Computed values

Task: estimate the r²SCAN+rVV10//rev-vdW-DF2 result for MoCl₄ adsorbed on the Mo (321) facet (remark: the same calculation in rev-vdW-DF2 missed its lab check on binding energies; some starts fell apart, so it may be short-lived).
Answer: ΔG of adsorption at 200 °C and a pressure of 10 Pa, harmonic adsorbate model -4.80 eV, ΔG of adsorption at 300 °C and a pressure of 10 Pa, harmonic adsorbate model -4.52 eV and ΔG of adsorption at 400 °C and a pressure of 10 Pa, harmonic adsorbate model -4.25 eV